DFT results

V₅ReN₃ (No. 8); r²SCAN; density 8.43 g/cm³; energy above competing phases 174 meV/atom; cohesive energy 5.92 eV/atom; states at Fermi level 0.80 per eV per atom
LiBiS₂ (No. 227); r²SCAN; bulk modulus 46 GPa
BaLaNbVO6 (P-421m); r2SCAN, from the optical spectrum; plasma energy of the free electrons 2.06 eV
CO₂-III (No. 64); rev-vdW-DF2; density 1.64 g/cm³; energy above competing phases 7 meV/atom; vs lab value: CO2 (solid, Pa-3): density = 1.627 g/cm³ (143 K)
Ni₂Ge₃O₈ (No. 166), temperature: 300; r2SCAN+U (remark: without scattering by spins); lattice thermal conductivity in its best direction at 300 K by the Boltzmann equation in r2SCAN+U 17.86 W/(m K); mean lattice thermal conductivity with one isotope of each element at 300 K by the Boltzmann equation in r2SCAN+U 14.94 W/(m K); lattice thermal conductivity along a at 300 K by the Boltzmann equation in r2SCAN+U 17.86 W/(m K); lattice thermal conductivity along b at 300 K by the Boltzmann equation in r2SCAN+U 17.86 W/(m K); lattice thermal conductivity along c at 300 K by the Boltzmann equation in r2SCAN+U 7.97 W/(m K)
BiAlTe (Pnma), temperature: 600, bands: hse06, carriers: electrons, doping: 19; AMSET without the carriers' screening of phonons (r2SCAN's bands fitted to HSE06's, with spin-orbit coupling); share of polar phonons in the pure crystal's scattering of electrons at 600 K 75 %; rate at which polar phonons scatter electrons in the pure crystal at 600 K 35.5 per ps; Seebeck coefficient with 10¹⁹ electrons per cm³ at 600 K by AMSET -330 μV/K
PbBiCuTeSe₂ (No. 62), temperature: 300; Boltzmann equation in r2SCAN; mean width of the phonons, as a share of their frequency, at 300 K by the Boltzmann equation in r2SCAN 12.38 %
CsMnCrF₇ (No. 5); r2SCAN+U (remark: the magnetic order is undecided); net magnetic moment 0.40 μB/atom